First-principles data

optB86b-vdW gives FeCo₂Pd (P2/m) a mean atomic volume of 12.1 Å^3/atom.

GW (G0W0@PBE) gives HfSSe (P3m1) a theoretical smallest valence-to-conduction band gap at the same k-point of 2.473 eV.

PBE+D3(BJ) gives WReS3Te (P3m1) an E_form of -0.42 eV per atom.

Tersoff (force field) gives GeSi3 (C2) a minimum optical phonon frequency ω_min at the Γ point (imaginary modes negative) of 150.5 cm-1.

WC gives B2 MgLa (Pm-3m) an electronic DOS in a window of about ±0.2 eV centered on the Fermi energy of 0.983 states/eV per atom and an average vF of 3.742 10⁵ m/s.

PET-OMat-S (machine-learned potential) predicts that Ta₃TiC₄ (Pm3̄m) has an E_form of -0.75 eV per atom.

GGA-PBE predicts that ordered Si₀.₅Ge₀.₅O₂ (P2₁/c) (+1.5% biaxial strain in the (001) plane) has a mean atomic volume of 9.1 Å^3/atom.

rev-vdW-DF2 predicts that Pt₃SSe₅ (P3m1) (-1.5% uniaxial strain along [11-20]) has a theoretical bandgap of 0.00 eV.